Simulation summary

crystal & space group & case & method & remark & result \\
\hline
trigonal ordered Mg0.5Cd0.5Se & P3m1 & neutral vacant selenium site (Va_Se) (site 6 of 6), 48-atom cell, from the pure elements & MACE-MPA-0 (machine-learned potential) & - & formation energy 4.45 eV \\
ilmenite-type ZnSnO3 & - & rhodium at the zinc position (Rh_Zn), 1 in 8 & HSE06 & doubtful: a missing or small moment may come from starting with too little spin, or none & substitution energy 3.36 eV \\
orthorhombic Ga5Al2As3Sb4 & Imm2 & neutral gallium on the antimony site (Ga_Sb) (next to 2 Al and 2 Ga), 28-atom cell & r²SCAN & - & mean outward shift of the defect site's first shell of neighbours -0.133 Å; largest shift of a host atom 0.178 Å \\
monoclinic ordered PtSSe0.75Te0.25 & Pm & chlorine at the sulfur position (Cl_S) (site 3 of 4), 1 in 8 & r²SCAN+D3(BJ) & - & density of states within about 0.4 eV of the Fermi level 0.231 states/eV per atom \\
tetragonal MnPd2Au & P4/mmm & - & PBEsol & - & bulk modulus 179 GPa \\
tetragonal zircon BiVO4 & I4_1/amd & - & optB88-vdW & - & theoretical widest gap near the Fermi level 2.784 eV; theoretical gap between filled and empty levels 2.784 eV \\
Mg3MoN4 & C2/m & (001) surface, 12.1 Å film & AM05 & - & electron affinity 1.97 eV \\
monoclinic La8AgGa2 & C2/m & (100)-oriented surface, 18.1 Å film & PBEsol & - & work function 2.98 eV \\